Task: estimate the SevenNet-l3i5 (machine-learned potential) result for tetragonal Ge2 Ni3 Pt1 Si2 in P4mm (under biaxial strain of -2% in the (001) plane).
Answer: strain energy Es 5.252 meV per atom and ⟨σ∥⟩ (tension positive) -3.202 GPa

Q: What does MACE-MPA-0 (machine-learned potential) give for rhombohedral Fe1 Ni1 O6 Si2 in R-3 (+2% (0001) biaxial strain, out-of-plane dimension fixed)?
A: The strain energy Es is 8.577 meV per atom and the ⟨σ∥⟩ (tension positive) is 5.914 GPa.

Task: estimate the PET-OMAD-S (machine-learned potential) result for orthorhombic As3 Ga3 In1 P1 in Pmm2 (+3% [010] uniaxial strain, lateral dimensions fixed).
Answer: strain energy Es 7.168 meV per atom and uniaxial stress σ (positive in tension) 3.196 GPa

Task: estimate the PBE+D3 result for trigonal strontium cerate in P3m1 (under biaxial strain of +1.6% in the (0001) plane).
Answer: strain energy Es 5.184 meV per atom and ⟨σ∥⟩ (tension positive) 3.384 GPa

Q: What does PET-MAD-S 1.6 (machine-learned potential) give for hexagonal Au1 Cu1 O2 Rb6 in P-6m2 (under biaxial strain of +3.6% in the (0001) plane)?
A: The strain energy Es is 5.338 meV per atom and the ⟨σ∥⟩ (tension positive) is 0.628 GPa.

Task: estimate the DFT (r2SCAN) result for rhombohedral Co3 Ir1 Si4 in R3 (-1% uniaxial deformation along [0001]).
Answer: strain energy Es 1.190 meV per atom and uniaxial stress σ (positive in tension) -3.387 GPa

Q: What does PET-OMat-S (machine-learned potential) give for monoclinic ordered Ge0.375Si0.625 in Cm (under biaxial strain of +3% in the (100) plane)?
A: The strain energy Es is 19.11 meV per atom and the ⟨σ∥⟩ (tension positive) is 4.339 GPa.

Task: estimate the MACE-MPA-0 (machine-learned potential) result for orthorhombic Ge1 Hf2 O8 Sn1 in Cmmm (+1% (001) biaxial strain, out-of-plane dimension fixed).
Answer: strain energy Es 2.840 meV per atom and ⟨σ∥⟩ (tension positive) 3.724 GPa

Task: estimate the DFT-PBE result for monoclinic Ge1 Si1 Sn1 in Cm (under biaxial strain of -1.6% in the (001) plane).
Answer: strain energy Es 5.204 meV per atom and ⟨σ∥⟩ (tension positive) -1.955 GPa

Task: estimate the bond-order (force field) result for cadmoselite (cadmium selenide) (+3% [0001] uniaxial strain, lateral dimensions fixed).
Answer: strain energy Es 6.826 meV per atom and uniaxial stress σ (positive in tension) 2.574 GPa

Task: estimate the DFT (r2SCAN) result for hexagonal molybdenum mononitride in P63/mmc (+1.6% uniaxial deformation along [0001]).
Answer: strain energy Es 5.016 meV per atom and uniaxial stress σ (positive in tension) 10.03 GPa

Task: estimate the DFT-PBEsol result for rhombohedral LaGaO3 in R-3c (+1.5% biaxial strain in the (0001) plane).
Answer: strain energy Es 5.641 meV per atom and ⟨σ∥⟩ (tension positive) 5.335 GPa

Task: estimate the DFT-PBEsol result for zinc-blende InP in F-43m (-0.5% uniaxial strain along [110]).
Answer: strain energy Es 0.181 meV per atom and uniaxial stress σ (positive in tension) -0.441 GPa

Task: estimate the PET-OMat-S+D3(BJ) (machine-learned potential) result for tetragonal Hf2 O8 Si1 Ti1 in I-4m2 (under biaxial strain of +2% in the (001) plane).
Answer: strain energy Es 10.36 meV per atom and ⟨σ∥⟩ (tension positive) 6.954 GPa

Task: estimate the bond-order (force field) result for trigonal ordered Zn0.5Cd0.5Te in P3m1 (-1.5% uniaxial deformation along [11-20]).
Answer: strain energy Es 0.482 meV per atom and uniaxial stress σ (positive in tension) -0.476 GPa

Task: estimate the rigid-ion Morse (force field) result for orthorhombic Ge1 O8 Zr3 in Immm (+2% uniaxial deformation along [010]).
Answer: strain energy Es 7.011 meV per atom and uniaxial stress σ (positive in tension) 9.173 GPa

Q: What does DFT-PBE give for 2H-copper gallium oxide in P63/mmc (+1.6% (0001) biaxial strain, out-of-plane dimension fixed)?
A: The strain energy Es is 4.813 meV per atom and the ⟨σ∥⟩ (tension positive) is 4.410 GPa.

Task: estimate the rVV10 result for orthorhombic As1 Br1 In1 Tl1 in Fmmm (under biaxial strain of +1% in the (100) plane) (remark: doubtful: it includes the strain energy of another functional's geometry).
Answer: strain energy Es -4.239 meV per atom

Task: estimate the PET-OMat-S+D3(BJ) (machine-learned potential) result for orthorhombic tantala in Cmmm (sheared by +3% between the [010] and [100] axes).
Answer: strain energy Es 0.514 meV per atom and σ_shear 0.378 GPa

Task: estimate the PET-OMat-S (machine-learned potential) result for orthorhombic In4 S1 Se2 Te1 in Fmm2 (under biaxial strain of -4.5% in the (001) plane).
Answer: strain energy Es 20.50 meV per atom and ⟨σ∥⟩ (tension positive) -2.546 GPa

Task: estimate the DFT-PBEsol result for monoclinic Al3 Ga3 In2 N8 in Pm (under biaxial strain of -0.5% in the (001) plane).
Answer: strain energy Es 0.746 meV per atom and ⟨σ∥⟩ (tension positive) -1.859 GPa

Q: What does DFT-PBEsol give for rhombohedral Al2 Bi2 Ga3 Sb3 in R3m (+2% (0001) biaxial strain, out-of-plane dimension fixed)?
A: The strain energy Es is 8.022 meV per atom and the ⟨σ∥⟩ (tension positive) is 2.123 GPa.

Task: estimate the DFT-PBE result for hafnium indium carbide MAX phase (+4.5% (0001) biaxial strain, out-of-plane dimension fixed) (remark: doubtful).
Answer: strain energy Es 69.17 meV per atom

Q: What does DFT-PBE give for OsGe in P213 (+1.6% biaxial strain in the (111) plane, other dimensions held)?
A: The strain energy Es is 10.40 meV per atom and the ⟨σ∥⟩ (tension positive) is 6.585 GPa.

Q: What does DFT-PBE give for rhombohedral Al1 B1 Sb2 in R3m (under biaxial strain of +1% in the (0001) plane)?
A: The strain energy Es is 1.951 meV per atom and the ⟨σ∥⟩ (tension positive) is 1.259 GPa.

Q: What does MACE-MPA-0 (machine-learned potential) give for In2GaAlO6 in R3 (+2.25% uniaxial strain along [0001])?
A: The strain energy Es is 4.274 meV per atom and the uniaxial stress σ (positive in tension) is 5.473 GPa.

Q: What does PBE+D3(BJ) give for ZrPtS2Se2 in P3m1 (+2.25% shear strain between [0001] and [1-100])?
A: The strain energy Es is 0.328 meV per atom and the σ_shear is 0.211 GPa.

Task: estimate the DFT-PBEsol result for monoclinic As1 Nb4 P5 Ta2 in Cm (-2% uniaxial deformation along [010]).
Answer: strain energy Es 4.775 meV per atom and uniaxial stress σ (positive in tension) -4.856 GPa

Q: What does PET-OMat-S+D3(BJ) (machine-learned potential) give for tetragonal ordered Ba0.8Ca0.2O in I4/mmm (under biaxial strain of +1.6% in the (100) plane)?
A: The strain energy Es is 3.964 meV per atom and the ⟨σ∥⟩ (tension positive) is 1.899 GPa.

Q: What does SevenNet-0 (machine-learned potential) give for Mg10ZnPb in P-62m (+1.5% biaxial strain in the (0001) plane, other dimensions held)?
A: The strain energy Es is 2.508 meV per atom and the ⟨σ∥⟩ (tension positive) is 1.141 GPa.

Task: estimate the optB88-vdW result for monoclinic Pt1 S4 Sn1 in C2/m (+3% (001) biaxial strain, out-of-plane dimension fixed).
Answer: strain energy Es 13.72 meV per atom and ⟨σ∥⟩ (tension positive) 3.127 GPa

Task: estimate the MEAM (force field) result for orthorhombic Co1 Fe3 in Cmmm (-0.8% uniaxial deformation along [100]).
Answer: strain energy Es 0.277 meV per atom and uniaxial stress σ (positive in tension) -0.936 GPa